Computed values

Compound  Symmetry  Case  Functional  Remark  Surface energy [J/m²]
(001) NbCoAl surface  Pnma, No. 62  d_slab = 10.9 Å  DFT (r2SCAN)  -  2.29
LaScAgGa  F-43m  (110) surface, 10.1 Å film  r2SCAN+SOC  -  0.97
(100) Mg2Zn3S4Se surface  I-4m2, No. 119  d_slab = 7.8 Å  DFT (r2SCAN)  -  0.55
(100) Ba2Ag surface  I4/mmm, No. 139  d_slab = 12.2 Å  DFT (r2SCAN)  -  0.53
IrNi3  P4/mmm  (110) surface, 11.0 Å film  hybrid DFT (HSE06)  doubtful: it includes the strain energy of another functional's geometry  1.64
(110) ScZrZn2 surface  Fm-3m, No. 225  d_slab = 11.6 Å  r2SCAN+SOC  -  1.56
(110) Zr3Ti2Zn surface  P4/mmm, No. 123  d_slab = 8.6 Å  DFT (LDA)  doubtful: it includes the strain energy of another functional's geometry  1.72
(100) HfSnGe2O8 surface  Cmmm, No. 65  d_slab = 9.7 Å  DFT (LDA)  doubtful: it includes the strain energy of another functional's geometry  1.41
FeNiB2  P21/m  (010) surface, 7.5 Å film  DFT (r2SCAN)  doubtful: it includes the strain energy of another functional's geometry  2.76
(0001) VIr3 surface  P63/mmc, No. 194  d_slab = 6.5 Å  DFT-PBEsol  -  2.95
(11-20) IrRhCoCu surface  P3m1, No. 156  d_slab = 6.6 Å  PET-OMat-S (machine-learned potential)  -  2.29
(11-20) LaAuSn surface  P63mc, No. 186  d_slab = 4.8 Å  DFT-PBEsol  -  1.13